{"compound": "Ta2VN5", "space_group": "Cmcm", "method": "r2SCAN", "computed VBM–CBM gap [eV]": 0.84}
{"compound": "SnAlSr", "space_group": "P3m1, trigonal", "method": "r2SCAN", "ρ [g/cc]": 4.40, "decomposition energy ΔEd (compound minus competing phases) [meV atom⁻¹]": 33, "E_coh [eV/atom]": 3.38, "electronic density of states at the Fermi level N(EF) [per eV per atom]": 0.36}